Ir2Ni4Al2C (P4/mmm) | DFT (r2SCAN) | V/N: 11.7 Å^3/atom
Ti3V3C4 (P3m1) | DFT (PBEsol) | V/N: 11.1 Å^3/atom